bixbyite In2O3, vacancy–Mo defect pair (Vac(In)–Mo(In)), In sites: CN = 6 to O, d_avg = 2.19 Å, and CN = 6 to O, d_avg = 2.19 Å, M = 0 μB (q = +2), 1 μB (q = +1), metastable at q = +1 by HSE06 (remark: one charge is never the lowest (negative U)) -> (2+/+) charge transition level above the VBM 2.03 eV, (2+/+) charge transition level below the CBM 0.57 eV
ZrO2, tetragonal, S.G. P42/nmc, cation sites 6.25% Ge and 6.25% Sn, fully relaxed Zr28Ge2Sn2O64 supercell, one special quasi-random structure by LDA (remark: not checked against measurements; the cell is held, and may deform if free) -> tr(ε∞)/3 5.48
CH3C(CH2)NCCH3 adsorbed on CoSi2(110) exposing both Co and Si atoms by rev-vdW-DF2 (remark: this method missed its lab check; the surface itself rearranges) -> formation energy referenced to gas-phase CH4, NH3 and H2 4.11 eV
V_C near the interface of SiO2 on the 4H polytype of SiC, (1-100) face, 0.2 Å into the 4H-SiC from interface 1, at a site bonded to 1 O + 3 Si, Fermi level at the VBM of 4H-SiC, against graphite by HSE06 (remark: one site in one model; the defect moves or rebonds away from this site; not checked against measurements) -> ΔEf, charge state +2 -3.24 eV
MgO (space group Fm-3m), B on Mg's site next to B on Mg's site, charge +2, Ci symmetry, local vibrational mode: the 2nd highest of 8, shared by the defect's B and B by r2SCAN (remark: its lab check passed, but had no case like this) -> harmonic vibrational frequency 1211 cm⁻¹, harmonic vibrational wavenumber after ¹¹B → ¹⁰B substitution at both B sites of the defect 1255 cm⁻¹
Si2Cl6(ads) → SiCl2SiCl3(ads) + Cl(ads) on C54 TiSi2(111) (Si termination, N(CH3)2 precoverage 3.7 nm⁻²), surface cell area 1.36 nm² by harmonic transition-state theory on optB88-vdW//rev-vdW-DF2 (remark: the same calculation in rev-vdW-DF2 missed its lab check on clean surfaces' barriers; the barrier may be too low, as DFT didn't follow the whole path; may be too fast, as any rise to the separated fragments isn't counted) -> log10(kf/s⁻¹) at 200 °C 5.3, log10(kf/s⁻¹) at 300 °C 6.7, log10(kf/s⁻¹) at 400 °C 7.7, log10 of the reactive sticking probability at 300 °C, assuming no blocking by the layer -4.5
2H-MoS2 (space group P63/mmc), Re on Mo's site, net spin 0 μB at charge +1 and 1 μB at charge 0 by HSE06 (remark: probably too deep) -> (+/0) charge transition level above the VBM 0.97 eV, (+/0) charge transition level below the CBM 0.37 eV
12.5 cat% Al-doped polar orthorhombic ZrO2 (Pca21) with charge-compensating vacancies on 3.12% of the oxygen sites and dopants sequentially filling neighboring cation layers perpendicular to the c axis, no applied stress, Zr28Al4O62 model cell, single-domain crystal, axis convention: 1 the longest axis, 3 parallel to P on the fluorite-referenced branch by r2SCAN (remark: not checked against measurements; the polar phase is strongly distorted) -> stiffness coefficient C44 63 GPa, stiffness coefficient C55 23 GPa, stiffness coefficient C66 84 GPa
[Fe(C2H4NO2)2(H2O)2] in aqueous solution, octahedral, quintet, ligand bound by 2 amine N and 2 carboxyl O; ligand, in any protonation state: glycinate by B3LYP-D4/C-PCM with no outer waters -> O–H bond length of the H with the most positive partial charge 0.970 angstrom, zero-point vibrational energy (ZPVE) 492.3 kJ mol⁻¹, Fe coordination number 6
monoclinic (P21/c) HfO2 with Sr on 3.12% of the cation sites and Nb on 6.25% of the cation sites, stress-free, one quasi-random Hf29Nb2SrO64 cell by r2SCAN+rVV10 (remark: not checked against measurements) -> bulk modulus (Voigt–Reuss–Hill average) 180 GPa, shear modulus G (VRH) 100 GPa
HfSiO4 (space group I41/amd), B on Si's site next to P on Si's site, charge -1, spin 1/2, about C1 symmetry, nucleus: Si with 4 O at 1.62 to 1.63 Å, 5.49 Å from the atom with the most spin by PBEsol on HSE06 geometries (remark: this charge is never the stable one; the isotropic part lacks core polarization) -> isotropic HFCC of ²⁹Si -2.33 MHz, A_dip(²⁹Si) (A∥ = A_iso + 2A_dip) -0.23 MHz
tetragonal (P42/nmc) Hf0.5Zr0.5O2 with Ba on 3.12% of the cation sites and Ta on 6.25% of the cation sites, stress-free, one quasi-random Zr15Hf14Ta2BaO64 cell by HSE06 on r2SCAN+rVV10 geometries (remark: not checked against measurements; the tetragonal cell is distorted, and is tetragonal only on average) -> calculated bandgap energy (counting any defect levels) 5.43 eV
titanium at the coincidence-lattice interface of molybdenum (110) with the (0001) face of β-phase Si3N4, one solute atom per 1.05 nm², with Si3N4 strained 3.6% and 1.5% to fit a 15:2 surface-cell match at 19.5° rotation by RPBE (remark: the same calculation in r2SCAN missed its lab check; an idealized interface, with no sites tried inside the Si3N4; the fracture surfaces are metastable; the parted face has a broken bond, near which the guest sits; includes a transfer of charge that parted faces wouldn't have) -> change in Griffith work of interfacial separation per solute atom (Rice-Wang, negative if embrittling), solute on the Si3N4 fracture surface -1.54 eV
bond scission in CH3OH* to give CH3* and OH* on Mo(110) with a pre-existing PF3 adlayer of density 3.6 nm⁻², surface cell area 1.12 nm² by harmonic transition-state theory on RPBE//rev-vdW-DF2 (remark: any barrier to entering the layer is left out) -> log10 of the reactive sticking probability at 300 °C, assuming no blocking by the layer -9.4
aqueous cleavage of the Si-O bond of Si(CH=CH2)(CH3)2-OSiH3 (a cluster model of a silylated oxide or low-k film) by HF2⁻, 3 additional explicit water molecules, 1 M etchant, associative mechanism by ωB97M-V/C-PCM//B3LYP-D4 (remark: this method missed its lab check) -> free energy of the pre-reaction complex with respect to the isolated reactants at 25 °C 35.2 kJ mol⁻¹, ΔG_TS1 vs. isolated reactants (Si–F bond making plus 2 H transfers, T = 25 °C) 83.0 kJ mol⁻¹, free energy ΔG of the reaction intermediate referenced to infinitely separated reactants (adduct, 25 °C) 75.4 kJ mol⁻¹, ΔG_TS2 (Si-O breaking + H transfer, T = 25 °C, relative to the free reactants) 78.2 kJ mol⁻¹, ΔGPC relative to isolated reactants (T = 25 °C) 39.2 kJ mol⁻¹
o-HfO2 (space group Pca2_1, #29), vacancy–Al defect pair (Vac(O)–Al(Hf)), charge 0, spin 1/2, on the O site with 4 Hf at a mean 2.18 Å, about C1 symmetry, nucleus: Hf with 6 O at 2.03 to 2.21 Å, with the most spin by HSE06 (remark: hardly checked against measurements for such a metal; the electron may be partly the host's own; the orbital term is left out, and may be large; the isotropic part lacks core polarization) -> smallest-magnitude principal value of the ¹⁷⁷Hf hyperfine tensor 133 MHz, ¹⁷⁷Hf principal hyperfine coupling constant (middle by magnitude) 141 MHz, principal component of A(¹⁷⁷Hf) with the largest absolute value 171 MHz